Computed values

Formula; Space group; System; Theory; Remark; Result
the aqueous cleavage of the Si-N bond of SiF3-NHSiH3 (a cluster model of silicon nitride) by H3PO4; -; 2 further explicit waters, etchant at 1 mol/L, an alternative to the lowest path found, associative path; LC-ωPBE-D3(BJ)/SMD//B3LYP-D4; "this method missed its lab check; ωB97M-V's Si-N barriers are far below those from measured etch rates"; Gibbs free energy barrier at 25 °C (largest rise from the reactants or any preceding minimum) 52.6 kJ mol⁻¹
O diffusion along the coincidence interface of W(110) with N-terminated TiN(111); -; matched at 14:13 surface cells, rotated by 0.8°, TiN strained by 0.8% and -2.2%; DFT-PBEsol; "the same calculation in r2SCAN missed its lab check; an idealized interface"; "Q ∥ [-111] (incl. any defect formation) 1.87 eV; Q ∥ [1-12] (incl. any defect formation) 1.87 eV; activation energy in the easiest direction minus the bulk value 1.66 eV; ΔQ + E_seg for the direction of lowest activation energy, with ΔQ = Qgb − Q_bulk -0.66 eV"
the transition state of the gas-phase ligand exchange TaH(CH3)2Cl2 + SiH4 → TaH2(CH3)Cl2 + SiH3CH3; -; singlet path; ωB97X-D3(BJ); -; "Si-C distance (forming bond) 2.21 Å; forming-bond Si-C Mayer BO 0.56"
the reaction Co(EtCp)2(g) + 4 chd(g) → Co(s) + 19/3 C6H6(g) + 6 H2(g); -; chd: 1,3-cyclohexadiene; rev-vdW-DF2; this method missed its lab check, putting depositions too far uphill; "ΔE_rxn (electronic) -0.45 eV; Gibbs reaction energy at 200 °C, all gases at 1 bar each -5.76 eV; Gibbs reaction energy at 300 °C, all gases at 1 bar each -6.61 eV; Gibbs reaction energy at 400 °C, all gases at 1 bar each -7.48 eV"
Be/Si co-doped rocksalt GaN with 8.33% Be and 8.33% Si on the cation sites; -; stress-free, one quasi-random Ga40Be4Si4N48 cell; DFT-PBEsol; not checked against measurements; unit-cell edge length a 4.189 Å
Si(111)–CH3 (one Si–CH3 bond on each surface Si); -; F atom (bonded to C of the surface) of reacted ClF3 (split into ClF (with no bond to the surface), CH3F (with CH3 from the slab, with no bond to the surface) and F (on Si)), coverage 0.87 per nm²; r2SCAN on r2SCAN+rVV10 geometries; "other products may be lower; less sure, as electrons probably drifted into a level that the hole pulls down"; "F Bader charge (core-hole state, incl. hole charge) 0.07 e; number of electrons gained by the adsorbate on core-hole formation from Bader analysis, which overestimates the charge transfer 0.27"
addition reaction CrO2Cl2 + BCl3 → CrO(BCl2O)Cl3 in the gas phase; -; -; transition-state theory with Eckart tunneling on ωB97M-V//ωB97X-D3(BJ); "not checked against measurements; part of the path wasn't followed, so the barrier may be higher; may be far slower at low pressure"; "log10 of the high-pressure-limit rate constant (cm³ molecule⁻¹ s⁻¹) at 100 °C -25.0; log10 of the high-pressure-limit rate constant (cm³ molecule⁻¹ s⁻¹) at 200 °C -22.9; log10 of the high-pressure-limit rate constant (cm³ molecule⁻¹ s⁻¹) at 300 °C -21.6; log10 of the high-pressure-limit rate constant (cm³ molecule⁻¹ s⁻¹) at 400 °C -20.6"
TiSi2 (titanium silicide); Fddd; osmium diffusion by exchange with a vacancy, on Ti's site, paired with a vacancy of Ti, axes a < b < c, rich limits set by the pure elements or spontaneous vacancies, ignoring other compounds; optB86b-vdW on r2SCAN geometries; "the same calculation in r2SCAN missed its lab check; diffusion in real samples may be far faster"; "Q with thermal equilibrium vacancies (Ti-rich limit) 7.86 eV; Q with thermal equilibrium vacancies (Si-rich limit) 6.21 eV"
Re_2/α-cristobalite SiO2(101) with 4.9 single Si–OH groups per nm²; -; lowest form found, unreacted with the surface; HSE06+D3(BJ)//r2SCAN+rVV10; "the same calculation in r2SCAN+rVV10 missed its lab check; rests on an intact structure that is metastable against reacting with the surface"; "Eb = [n E_adatom/slab − E_cluster/slab − (n − 1) E_slab]/n 1.34 eV; reaction energy for cluster(N) → cluster(N−1) + isolated adatom, all adsorbed 2.67 eV; average energy per atom needed to remove all atoms of the cluster from the surface to vacuum as free atoms 1.77 eV"
Ga-doped antipolar orthorhombic Pbca ZrO2 with 6.25% Ga on the cation sites and 1.56% charge-compensating O vacancies on the O sites; -; clamped to the polar phase's (001) plane at -1% biaxial strain, in its own lowest orientation, one quasi-random Zr30Ga2O63 cell; r2SCAN+rVV10; -; "cell volume divided by the number of cation sites 33.22 Å³; (σxx + σyy)/2 with z along the plane normal, tensile positive -2.4 GPa"
CH3CHI adsorbate on Mo(110) precovered with acetylacetonate (acac) at an areal density of 2.3 nm⁻²; -; 1.75 nm² cell, acac: acetylacetonate; rev-vdW-DF2; "an adsorbed state may be short-lived; the layer has a lower arrangement that the search missed"; carbon–hydrogen bond length in the adsorbate 1.10 Å
monoclinic HfO2; P21/c; titanium–nitrogen defect pair (Ti_Hf–N_i), charge 0, spin 1/2, about C1 symmetry, nucleus: O with 1 Ti at 2.04 Å and 2 Hf at 2.04 Å, 2.61 Å from the atom with the most spin; r2SCAN on HSE06 geometries; "this charge is never the stable one; the sign means little, as η is near 1"; ¹⁷O quadrupole coupling constant -1.24 MHz
MgCp2 adsorbed on hydroxylated hexagonal La2O3(0001), with 10.0 OH per nm²; -; coverage 0.83 per nm², intact; r2SCAN+rVV10; "partly dissociated, with a bond stretched by over 18%; one of several forms of this termination; the surface is metastable, as it has a lower form; a bond of the surface opens"; "adsorbate net charge from Bader analysis 0.02 e; vacuum level shift upon adsorption 1.29 eV"
amorphous In-Zn oxide (In:Zn = 5:1); -; "Zn atom (bonded to 5 O; 3.25 Å from the defect) at an O vacancy (charge +2; the missing O was bonded to 4 In; nearest metals In at 1.8 Å, In at 2.4 Å, In at 2.9 Å, In at 3.0 Å and Zn at 3.2 Å)"; DFT-r2SCAN; "such values missed their lab check; a learned potential made the glass"; "⁶⁷Zn quadrupolar coupling constant C_Q 18.6 MHz; ηQ 0.49"
Mo2C (molybdenum carbide); Pbcn; germanium impurity atoms dissolved, rich limits set by the pure elements or spontaneous vacancies, ignoring other compounds; DFT-r2SCAN; this method missed its lab check; "equilibrium activation energy for diffusion by the Mo vacancy mechanism, relative to its most stable site (Mo-rich limit) 4.81 eV; Q (V_Mo mechanism, equilibrium, C-rich, from the most stable site) 4.56 eV"
amorphous Ga-Zn oxide (Ga:Zn = 5:1); -; "O atom (bonded to 2 Ga and 1 Zn; 2.32 Å from the defect) at an O vacancy with two H 2.7 and 4.2 Å away (charge +2; as one H on metal and a hydroxyl; the missing O was bonded to 3 Ga; the metals nearest to the vacant site are Ga at 2.0 Å, Ga at 2.1 Å, Ga at 2.4 Å, Ga at 2.8 Å and Ga at 3.4 Å)"; HSE06 on r2SCAN geometries; "such values missed their lab check; a learned potential made the glass"; ¹⁷O quadrupole coupling constant (C_Q) 6.52 MHz
amorphous 4:1:1 indium-gallium-zinc oxide; -; "O atom (of a hydroxyl; neighbours In at 2.28 Å (which has 6 O), In at 2.41 Å (6 O), In at 2.48 Å (6 O); H at 0.965 Å; 0.97 Å from the defect) at interstitial H (charge +1; as a hydroxyl; nearest metals In at 2.7 Å, Zn at 2.7 Å, Zn at 2.8 Å, In at 2.8 Å and In at 2.9 Å), 1 eV broadening, energy scale calibrated to ZnO's measured peak"; r2SCAN with a full core hole; "not checked against measurements; a learned potential made the glass"; "oxygen K-edge photoabsorption cross section at peak 1 of 3 1.24 Mb; absolute height of the 2nd of 3 peaks in the oxygen K-edge absorption spectrum 1.20 Mb; maximum cross-section of the 3rd of 3 peaks in the O K-edge absorption spectrum 0.44 Mb"
bare Pt(111); -; ordered monolayer of the phosphonic acid C12H27O3P (R-PO(OH)2 → RPO3H* + ½ H2, R = dodecyl), 5 molecules per nm², 1 per cell; rev-vdW-DF2; not checked against measurements; work function Φ of the uncoated substrate 5.99 eV
AlHBr adsorbed on Al-terminated D023-ZrAl3(110); -; -; rev-vdW-DF2; -; "nearest-neighbor distance from adsorbate Al to surface Al 2.66 Å; d(Al_ads–Zr_surf), shortest 2.74 Å; d(H_ads–Al_surf), shortest 1.77 Å; aluminum–bromine bond length in the adsorbate 2.30 Å; aluminum–hydrogen bond length in the adsorbate 1.78 Å"
amorphous 2:1:3 indium-gallium-zinc oxide; -; "Zn atom (bonded to 3 O; to 4 O without the defect; 1.77 Å from the defect) at an O vacancy (charge 0; the missing O was bonded to 2 In and 2 Zn; nearest metals In at 1.6 Å, Zn at 1.8 Å, In at 2.3 Å, Zn at 2.5 Å and Zn at 3.4 Å)"; LAK on r2SCAN geometries; "such values missed their lab check; a learned potential made the glass"; ⁶⁷Zn quadrupolar coupling constant C_Q 25.6 MHz
clean Cu(100); -; "C atom (bonded to 3 H and Si; one of 2 alike) of intact adsorbed SiMe2(NMe2)2, coverage 0.99 per nm²"; r2SCAN on r2SCAN+rVV10 geometries; the hole is probably overscreened in this small cell; "C Bader charge (core-hole state, incl. hole charge) -1.46 e; number of electrons gained by the adsorbate on core-hole formation from Bader analysis, which overestimates the charge transfer 0.42"
monoclinic ZrO2; -; rhenium substitutional on zirconium (Re_Zr); DFT-r2SCAN; -; rhenium Bader net charge at a total defect charge of -3 1.13 e
hexagonal GaN; -; oxygen interstitial defect (O_i), charge -2, C3v symmetry, further mode above the host's phonon bands: the 2nd highest of 2, largest on an N with 4 Ga as neighbours; DFT-r2SCAN; -; wave number within the harmonic approximation 852 cm⁻¹
amorphous 2:3:1 indium-gallium-zinc oxide; -; O atom (neighbours Ga at 1.91 Å (which has 5 O), Ga at 1.92 Å (6 O), Ga at 1.96 Å (6 O)), defect-free, quenched sample 4, 1 eV broadening, energy scale calibrated to ZnO's measured peak; r2SCAN with half a core hole; "not checked against measurements; a learned potential made the glass"; "oxygen K-edge photoabsorption cross section at peak 1 of 3 1.09 Mb; absolute height of the 2nd of 3 peaks in the oxygen K-edge absorption spectrum 1.22 Mb; maximum cross-section of the 3rd of 3 peaks in the O K-edge absorption spectrum 1.16 Mb"